Calculated properties

Task: estimate the LAK on r2SCAN geometries result for BAs (F-43m) with Se on 6.25% of the As sites (2.3×10²¹ cm⁻³) (periodic array of neutral dopants, at the undoped r2SCAN lattice, no spin-orbit coupling) (remark: not checked against measurements).
Answer: ε_F − ε_c for rigid undoped-host bands at matched electron concentration 0.436 eV and g(E_F) of the undoped host in the rigid-band model at equal electron concentration 9.3e+21 per eV per cm³

Q: What does r2SCAN give for Cl-doped anatase TiO2 (I41/amd) with 1.56% of the O sites substituted (9.1×10²⁰ cm⁻³) (neutral dopant array, unrelaxed cell (undoped r2SCAN lattice), site symmetry m, SOC off) (remark: not checked against measurements; another form is close in energy, and other methods may prefer it)?
A: The height of the Fermi level above the conduction band bottom is 0.299 eV.

Task: estimate the HSE06 on r2SCAN geometries result for the F-43m phase of AlP with Sn-for-Al substitution at 6.25% of the Al positions (doping level 1.5×10²¹ cm⁻³) (periodically doped with neutral impurities, r2SCAN cell parameters from before doping, excluding SOC) (remark: not checked against measurements; the Fermi level is uncertain).
Answer: height of the Fermi level above the conduction band bottom 0.496 eV

Q: What does TASK on r2SCAN geometries give for Pmc2₁ MgZnO2 with an Cl-for-O substitution level of 1.56% (6.6×10²⁰ cm⁻³) (ordered alloy, periodic array of neutral dopants, site beside 2 Mg and 2 Zn, at the undoped r2SCAN lattice, site symmetry m, no spin-orbit coupling) (remark: not checked against measurements; another form is close in energy, and other methods may prefer it)?
A: The ε_F − ε_c for rigid undoped-host bands at matched electron concentration is 0.687 eV and the g(E_F) of the undoped host in the rigid-band model at equal electron concentration is 1.6e+21 per eV per cm³.